C$_{14}$H$_{14}$F$_{2}$N$_{2}$NiO$_{10}$S$_{2}$ (space group P-1); r2SCAN+rVV10; C 2p electron count per atom (filled states) 2.6; mean energy of the filled carbon 2p states measured from the valence band edge -5.25 eV; O 2p electron count per atom (filled states) 4.8; mean energy of the filled oxygen 2p states measured from the valence band edge -4.27 eV; S 3p electron count per atom (filled states) 1.5; mean energy of the filled sulfur 3p states measured from the valence band edge -7.53 eV
Ca2MgZn3 (space group P63/mmc); r2SCAN; interband imaginary permittivity ε″ at 0.5 eV 95; interband imaginary permittivity ε″ at 0.75 eV 60; interband imaginary permittivity ε″ at 1 eV 44; interband imaginary permittivity ε″ at 1.25 eV 26; interband imaginary permittivity ε″ at 1.5 eV 18; interband imaginary permittivity ε″ at 2 eV 9.2
Zn$_{2}$CoTeO$_{6}$ (space group C2/c); r2SCAN+U; AFM–PM transition temperature T$_{N}$ 5.7 K; T$_{ord}$ (mean field) 16 K; Curie–Weiss temperature 14 K; magnon bandwidth 5.5 meV; speed of the fastest magnons 0.30 km/s; spin-wave velocity along the slowest direction 0.14 km/s
Sr2TiPt4Ge3 (space group P-4m2); r2SCAN; DOS at E$_{F}$ with SOC 0.50 per eV per atom